| Compound | Symmetry | System | Method | Theoretical maximum gap around the Fermi energy [eV] | Theoretical occupied-unoccupied gap [eV] | measured |
|---|---|---|---|---|---|---|
| ScGe₂SbTe₅ | P3m1 | Hf_{Sc}, 1 of 4 replaced | revPBE | 0.393 | 0.000 | - |
| Cd5Zn5S2Te8 | P1 | neutral Zn interstitial, 40-atom cell | DFT-LDA | 0.718 | 0.718 | - |
| Al4SiO8 | C2/m | - | mBJ | 6.607 | 6.607 | Al4SiO8 (mullite, Pbam): band gap 7.7 eV (single crystal, electron energy loss) |
| WMoSTe₃ | P3m1 | I_{S}, 1 of 4 replaced | r2SCAN+rVV10 | 0.437 | 0.000 | - |